Calculated properties

F adsorbed on clean Ir(111), coverage 5.2 nm⁻², reaction HF(g) → F(surface) + 1/2 H2(g), 0.76 nm² cell by rev-vdW-DF2//r2SCAN+rVV10 (remark: r2SCAN+rVV10 missed its lab check) => mean reaction energy (from zero up to this coverage) 0.28 eV
single gas-phase pair of neutral Ca atoms, lowest electronic state found, relative to the separate atoms by scalar-relativistic CCSD(T) (remark: not checked against measurements) => interaction energy (0.2 Å apart) 7785.5 eV, interaction energy (0.3 Å apart) 3306.5 eV, interaction energy (0.35 Å apart) 2267.8 eV, interaction energy (0.4 Å apart) 1614.6 eV, interaction energy (0.45 Å apart) 1180.4 eV, interaction energy (0.5 Å apart) 886.5 eV
O vacancy holding two H in amorphous In-Zn oxide (In:Zn = 5:1) by r²SCAN (remark: a learned potential made the glass; not checked against measurements; the RPA puts such levels lower in energy) => standard deviation over sites of the transition level (+2/0) 0.19 eV, standard deviation over sites of the transition level (+2/0, after any downhill hop at each charge) 0.19 eV
wurtzite-phase Ga0.67Sc0.33N (0001) layer between two grounded Mo-terminated MoN (0001) contacts, 8 cation planes thick, ordered alloy with zigzag chains of the rarer cation, NiAs-type MoN strained to fit the film, single domain by RPBE on r2SCAN+rVV10 geometries (remark: the same calculation in r2SCAN+rVV10 missed its lab check; an interface reacted; includes any change in the interface's bonding) => change in the electron barrier on polarization switching (pointing away from the electrode minus toward it) 0.00 eV
Cl-substituted SnO2 (P42/mnm, 1.04% of the O sublattice, dopant concentration 5.7×10²⁰ cm⁻³), periodic array of neutral dopants, at the undoped r2SCAN lattice, site symmetry mm2, no spin-orbit coupling by TASK on r2SCAN geometries (remark: the same calculation in HSE06 missed its lab check; another form is close in energy, and other methods may prefer it) => rise of the absorption edge (undoped host with as many electrons in rigid bands) 0.956 eV, optical effective mass (undoped host with as many electrons in rigid bands) 0.358 m_e, unscreened plasma energy (undoped host with as many electrons in rigid bands) 1.49 eV
amorphous In-Ga-Zn oxide (In:Ga:Zn = 1:2:1), In atom (bonded to 6 O; to 5 O without the defect; 3.16 Å from the defect) at an O vacancy (charge +2; the missing O was bonded to 1 In and 2 Ga; nearest metals Ga at 2.0 Å, In at 2.4 Å, Ga at 2.6 Å, Zn at 2.6 Å and In at 3.2 Å) by LAK on r2SCAN geometries (remark: such values missed their lab check, which had only other elements; a learned potential made the glass; includes a lasting rearrangement of the glass) => quadrupole coupling C_Q of ¹¹⁵In -267 MHz
CO-covered Mo(111), 1.2 nm² cell by RPBE//rev-vdW-DF2 (remark: lies above a mixture of thinner and denser layers in rev-vdW-DF2) => mean adsorption energy per adsorbate (negative if bound) (17.5 per nm²) -0.41 eV
neutral Al atom interacting with a neutral W atom in vacuum, lowest electronic state found, head-on collision, by centre-of-mass energy by scalar-relativistic ωB97M-V (remark: not checked against measurements; lacks spin-orbit coupling, which matters here) => distance of closest approach (at 1 eV) 1.945 Å, distance of closest approach (at 3 eV) 1.805 Å, distance of closest approach (at 10 eV) 1.566 Å, distance of closest approach (at 30 eV) 1.306 Å, distance of closest approach (at 100 eV) 1.032 Å
phosphosilicate glass with one P to eight Si (modelled as Si32P4O74), reaction P-O + H2O → P-OH + H-O of one molecule with one P-O bond, at one 1.54 Å bond picked as typical, with the attacked P bonded to 4 O, and the leaving O to 1 P and 1 Si at an angle of 157° to the bond by r2SCAN+rVV10 (remark: not checked against measurements; the glass is a bond-switching model; other bonds change too) => energy of the molecule beside the bond before it reacts (relative to the free gas and the empty glass) 0.22 eV
gaseous GeMe3(OPh), name: trimethyl(phenoxy)germane by ωB97M-V without VV10//ωB97X-D3(BJ) => dipole moment 2.16 D
single Cr atom on free-standing ML 1T-SnS2 with a top-bottom S vacancy pair at the shortest possible separation by RPBE on r2SCAN+rVV10 geometries (remark: the same calculation in r2SCAN+rVV10 missed its lab check) => binding energy (at its deepest site, against the free atom, positive if bound) 4.36 eV, energy relative to the free atom (at the transition state for passing through) -1.46 eV, energy relative to an adatom on the pristine sheet (at its deepest site) -1.44 eV, energy relative to an adatom on the pristine sheet (at the transition state for passing through) 1.46 eV
intermediate in the gas-phase reaction PtCl2(CO)2 + SiH2Cl2 → Pt(SiHCl2)Cl(CO)2 + HCl, singlet, whose only reacting bonds are the old Pt-Cl and the new Pt-Si by ωB97X-D3(BJ) => H-Cl distance (bond that the reaction forms) 2.71 Å, H-Cl Mayer bond order (bond that the reaction forms) 0.03
lone Y atom on a free-standing graphene membrane with a divacancy, 4 of its perimeter carbon atoms being replaced by N, where it lands, in a periodic sheet of 70 atoms by r2SCAN+rVV10 => work function (on the atom's side) 2.71 eV
TiC (Fm-3m), Si on C's site, rich limits set by the pure elements or spontaneous vacancies, ignoring other compounds by r²SCAN (remark: not checked against measurements) => solution energy (Ti-rich, Si from bulk Si) 2.79 eV, solution energy (C-rich, Si from bulk Si) 3.59 eV
the gas-phase reaction WF4(OH)2 → WF3(OH)2 + F by a collision-limit estimate on ωB97M(2)//PBE0-D3(BJ) (remark: not checked against measurements) => log10 of an upper bound on the high-pressure rate constant in s⁻¹ (200 °C) -32.7, log10 of an upper bound on the high-pressure rate constant in s⁻¹ (300 °C) -24.0, log10 of an upper bound on the high-pressure rate constant in s⁻¹ (400 °C) -18.0
C dangling bond with three Si neighbors and an added H atom near the polar 4H-SiC/SiO2 interface, 0.9 Å into the 4H-SiC from interface 2, the C face, (000-1), of 4H-SiC against SiO2 by HISS (remark: one site in one model; shallow levels aren't counted; a lower structure may be missing) => stable charge across the gap of 4H-SiC 0.00 e
amorphous InGaZnO4 quenched at 3 K/ps, Ga atom (bonded to 4 O at 1.80 to 1.93 Å), defect-free, quenched sample 4 by HSE06 on r2SCAN geometries (remark: such values missed their lab check; a learned potential made the glass) => quadrupole coupling C_Q of ⁷¹Ga -15.8 MHz
Si(111) terminated with one H per outermost Si atom, etch step (*Si)SiBr3 + Br(g) → *Si• + SiBr4(g) (Br• breaking the last Si-Si back bond), 1.15 nm² cell by RPBE//r2SCAN+rVV10 (remark: not checked against measurements; its electronic state is in doubt; without the halogen atom's spin-orbit coupling) => reaction energy (from the separated reactants to the adsorbed products, before desorption) -1.27 eV
electron-induced dipolar dissociation of gaseous SnCl2(NH2) into Cl⁻ and SnCl(NH2)⁺ by B2GP-PLYP-D3(BJ)//ωB97X-D3(BJ) (remark: not checked against measurements) => thermochemical threshold energy at 0 K 7.34 eV
rhombohedral GeTe, gadolinium-on-germanium substitution by DD-RSH-CAM => distance from the Gd atom to its nearest neighbour, Te (charge +1) 3.06 Å, displacement of the Gd atom from the lattice site (charge +1) 0.31 Å
hexagonal GaN, complex formed by a vacancy on the gallium sublattice and a boron-on-gallium substitution, in the lowest form on its migration path by PBEsol (remark: a rival form or path lies close; not checked against measurements) => lowest principal value of the elastic dipole (positive if it expands the crystal) (charge -3, Fermi level at the valence band top) -16.0 eV, middle principal value of the elastic dipole (positive if it expands the crystal) (charge -3, Fermi level at the valence band top) -9.1 eV, highest principal value of the elastic dipole (positive if it expands the crystal) (charge -3, Fermi level at the valence band top) -7.5 eV
reaction Ir(cyclo[C(CHCH3)CHCHCHCH])(cod)* → Ir(cod)* + cyclo[C(CHCH3)CHCHCHCH]* on Al/Ir-terminated IrAl(110), cod: 1,5-cyclooctadiene by RPBE//rev-vdW-DF2 => activation barrier from the adsorbed reactant 0.08 eV
monoclinic HfO2 (P21/c), Ag on Hf's site, net spin 0 μB at charge +1 and 1 μB at charge 0 by HISS (remark: one charge is never the lowest (negative U); one vibration describes it poorly; such values missed their lab check) => effective phonon energy (charge +1, along the +1/0 configuration coordinate) 85 meV, Huang Rhys factor (charge 0, from the geometry of charge +1) 47, effective phonon energy (charge 0, along the +1/0 configuration coordinate) 29 meV
C_P in single-layer phosphorene without substrate by HSE06 (remark: not checked against measurements) => formation energy when neutral (from graphite and black P) 2.03 eV, formation energy when neutral (with P from the monolayer itself and the rest from the elements) 2.04 eV
SrMoO3/t-BaTiO3 (P4mm)/SrMoO3 (001) junction with SrO-terminated electrodes at zero bias (short circuit), 17 cation planes thick, ending in TiO2, cubic perovskite SrMoO3 strained to fit the film, abrupt single-domain model by PBEsol on r2SCAN+rVV10 geometries (remark: the same calculation in HSE06 missed its lab check; carriers spilled into the film in r2SCAN+rVV10, so barriers and fields reflect a pinned band edge, not the interface) => electron barrier (interface that the polarization points away from) 0.11 eV, electron barrier (interface that the polarization points toward) -0.32 eV, hole barrier (interface that the polarization points away from) 1.70 eV, hole barrier (interface that the polarization points toward) 2.13 eV
individual Co adatom on the (10-10) face of cobalt by transition-state theory on r2SCAN+rVV10 with RPBE's prefactor (remark: this method missed its lab check on barriers; only a scale, as the barrier is under 3 kT) => rate per path of hopping in the easiest direction (25 °C) 1.3e+12 s⁻¹, rate per path of hopping in the easiest direction (100 °C) 1.6e+12 s⁻¹, rate per path of hopping in the easiest direction (250 °C) 2.2e+12 s⁻¹, rate per path of hopping in the easiest direction (400 °C) 2.5e+12 s⁻¹
Br adsorbed on clean Cu(111), coverage 1.5 nm⁻², reaction 1/2 Br2(g) → Br(surface), 0.66 nm² cell by rev-vdW-DF2//r2SCAN+rVV10 (remark: r2SCAN+rVV10 missed its lab check) => mean reaction energy (from zero up to this coverage) -1.79 eV
the reaction Ru(tmm)(CO)* → Ru(tmm)* + CO* on Ru(0001), tmm: trimethylenemethane by RPBE//rev-vdW-DF2 (remark: this method puts whole depositions too far uphill) => reaction energy (each species adsorbed separately) 0.16 eV
aqueous oxidation of the Si-Si bond of Si(OH)-Si across the dimer of a nine-atom cage cut from Si(100) and capped with H (a cluster model of silicon) by peracetic acid, 3 further explicit waters, etchant at 1 mol/L, multistep oxidation by LC-ωPBE-D3(BJ)/SMD//B3LYP-D4 (remark: this method missed its lab check) => Gibbs energy barrier at 25 °C (largest rise from the reactants or any minimum reached first) 95.5 kJ/mol, log10 of the Eyring rate per bond in s⁻¹ (25 °C, 1 mol/L of etchant) -3.9
H2O uptake by the [VO2F2]⁻ anion in aqueous solution yielding the [VO2F2(OH)]²⁻ dianion and H⁺ by ωB97M-V/SMD//B3LYP-D4 with no outer waters and a literature proton hydration energy (remark: this method missed its lab check; the method's mean absolute error on like measurements is 4.1 log units) => pKa at 25 °C 15.1, standard Gibbs energy of reaction at 25 °C 86.0 kJ/mol
W(110) (clean surface), tetrakis(dimethylamido)hafnium adsorbed on a full inhibitor layer of 2,2,6,6-tetramethyl-3,5-heptanedione (enol) (bound by Hthd → C11H19O2* + ½ H2; 1.3 per nm²), less one molecule per cell,, 1.48 nm² cell by rev-vdW-DF2//r2SCAN+rVV10 (remark: not checked against measurements) => molecular adsorption energy (negative if bound) -2.72 eV
electron-induced dipolar dissociation of gaseous ZrCl2Br2 into Br⁻ and ZrCl2Br⁺ by PBE0-D3(BJ)//ωB97X-D3(BJ) (remark: not checked against measurements) => thermochemical threshold energy at 0 K 8.69 eV